DFT results

| Crystal | Space group | Case | Theory | Remark | Result |
|---|---|---|---|---|---|
| m-ZrO₂ | - | carbon–gallium defect pair (C_O–Ga_Zr), q = -3, 4-fold coordinated O site, host O–Zr bond lengths 2.15–2.27 Å | DFT (r2SCAN) | such values missed their lab check, which had only other elements | initial-state ΔBE(Zr 3d) vs. defect-free crystal (single atom at r = 2.7 Å from defect center) -1.27 eV; initial-state ΔBE(Zr 3d) vs. defect-free crystal (single atom at r = 2.8 Å from defect center) -1.28 eV; initial-state ΔBE(Zr 3d) vs. defect-free crystal (single atom at r = 2.9 Å from defect center) -1.04 eV; initial-state ΔBE(Zr 3d) vs. defect-free crystal (single atom at r = 3.9 Å from defect center) -0.69 eV |
| [B(H₂PO₄)₂(OH)(H₂O)] in aqueous solution | - | tetrahedral, singlet, ligand bound by 2 phosphoryl O, protonated at phosphoryl O ×4; ligand, in any protonation state: phosphate | ωB97M-V/SMD//B3LYP-D4 with 12 explicit outer waters | - | total charge on the outer waters from IAO population analysis 0.33 e |
| In-As bond breaking by OH⁻(aq) in InAs modeled as an In(OH)₂(H₂O)-AsH₂ cluster | - | microsolvated with 2 more H2O, 1 mol/L etchant, alternative to the lowest pathway located, hydrolysis | ωB97M-V/C-PCM//B3LYP-D4 | this method missed its lab check; a structure keeps a stray imaginary mode; the vibrations don't confirm a saddle; the metal has fewer neighbors than in many solids, so may react far more easily than its film; the metal may hold too few waters; ωB97M-V's barriers on metals are below measured ones | Gibbs free energy barrier at 25 °C (largest rise from the reactants or any preceding minimum) 171.0 kJ/mol |
| monoclinic (P21/c) HfO2 with Tb on 18.8% of the cation sites and compensating vacancies on 4.69% of the O sites | - | stress-free, one quasi-random Hf26Tb6O61 cell | DFT (PBEsol) | not checked against measurements | ⟨ε∞⟩ 4.77 |
| β-Ga2O3 | C2/m | Fe on Ga's site next to Zn on Ga's site, charge -1, spin 5/2, on the Ga site with 4 O at a mean 1.84 Å and the Ga site with 6 O at a mean 2.00 Å, about C1 symmetry, nucleus: O with 3 Ga at 1.85 to 2.09 Å and 1 Fe at 2.15 Å, 2.15 Å from the atom with the most spin | hybrid DFT (HSE06) | - | principal component of A(¹⁷O) with the smallest absolute value -6.60 MHz; ¹⁷O principal hyperfine coupling constant (middle by magnitude) -6.81 MHz; ¹⁷O principal hyperfine coupling constant (largest in magnitude) -14.5 MHz; A_iso^core(¹⁷O) 1.69 MHz |
| diamond-cubic Ge | Fd-3m | Ga on Ge's site next to a vacancy of Ge, at the measured lattice, charge 0, spin 1/2, about Cs symmetry, nucleus: Ge with 3 Ge at 2.47 to 2.48 Å, with the most spin | r2SCAN on HSE06 geometries | sensitive to the k-mesh; rough, as it's sensitive to the k-mesh; the isotropic part lacks core polarization | isotropic hyperfine coupling A_iso of the ⁷³Ge nucleus -181 MHz; ⁷³Ge axial hyperfine parameter b (defined by A∥ = a + 2b) -16.5 MHz |
| Si0.5Ge0.5(100)-(2×1), with one H on each dimer atom | - | etch step (*Si)Ge(OH)3 + H2O(g) + H2O(g) → *SiH + Ge(OH)4(g) + H2O(g) (H2O breaking the last Ge-Si back bond, with a second H2O as the proton's relay; once the site has reacted with 2 H2O), at the Ge that starts bonded to O at 1.78, O at 1.79, O at 1.80 and Si at 2.40 Å, whose 2.40 Å bond breaks, 1.22 nm² cell | rev-vdW-DF2//r2SCAN+rVV10 | not checked against measurements; may include the relief of strain in an etched pit; one random arrangement of the alloy | E_rxn (non-interacting products minus non-interacting reactants) 0.12 eV; ΔE (separated reactants → adsorbed products) -0.79 eV; E(both gaseous products desorbed) − E(both adsorbed) 0.91 eV |
| SiH₃CH₃* splitting into CH₃* and SiH₃* on the (112) facet of tetragonal WSi₂, Si-terminated, with 6.4 Br per nm² preadsorbed | - | 1.24 nm² of surface per periodic cell | harmonic transition-state theory on rev-vdW-DF2 | this method missed its lab check on clean surfaces' barriers; the layer has a lower arrangement that the search missed; the surface itself rearranges; the layer rearranges into a higher form than its reference, and a lower one may exist; only an estimate, as no saddle converged | log10 of the reactive sticking probability at 300 °C, assuming no blocking by the layer -23.8 |